Computed values

Ce2 Fe1 Ru3 (01-15) surface (space group R-3m, no. 166)
functional: r2SCAN+rVV10
surface energy: 1.9 J/m^2

cubic Laves phase TmIr2 (211) surface
functional: r2SCAN
surface energy: 2.2 J/m^2

Ba2 Hf1 O4 (001) surface (space group I4/mmm, no. 139)
functional: r2SCAN
surface energy: 0.6 J/m^2

Cd1 Cs1 Dy1 Se3 (011) surface (space group Cmcm, no. 63)
functional: r2SCAN+rVV10
surface energy: 0.5 J/m^2

Ho3AlC3 (space group Pnma), (201) surface
functional: r2SCAN+D4
surface energy: 1.6 J/m^2

Mg2CdZnSe4 (space group I-42m), (102) surface
functional: r2SCAN+rVV10
surface energy: 0.6 J/m^2

O3 Sn1 Zr1 (031) surface (space group Amm2, no. 38)
functional: r2SCAN+rVV10
surface energy: 1.1 J/m^2

L12 Ni3Sn (111) surface, ISPIN = 1
functional: r2SCAN
surface energy: 1.6 J/m^2

C2 N1 Ti3 (103) surface (space group Immm, no. 71)
functional: r2SCAN
surface energy: 1.6 J/m^2

Eu1 Sb2 Zn2 (0001) surface (space group P-3m1, no. 164)
functional: r2SCAN+rVV10
surface energy: 0.5 J/m^2

As2 Co1 U1 (100) surface (space group P4/nmm, no. 129)
functional: r2SCAN
remark: perhaps lowered by a distortion
surface energy: 1.3 J/m^2

divanadium carbide (221) surface (space group Pbcn, no. 60)
functional: r2SCAN
surface energy: 3.3 J/m^2